Calculated properties

r2SCAN meta-GGA predicts that Ba2Ag3HgGa6 (P-6m2) has a transverse sound velocity v<sub>t</sub> of the polycrystalline aggregate of 1.837 km s⁻¹ and a Debye characteristic temperature from elastic data of 218.2 K.
SevenNet-0 (machine-learned potential) gives orthorhombic Mg<sub>4</sub>SiGeO<sub>8</sub> (Pmc2<sub>1</sub>, No. 26) a transverse sound velocity v<sub>t</sub> of the polycrystalline aggregate of 4.277 km s⁻¹ and a Debye characteristic temperature from elastic data of 636.2 K.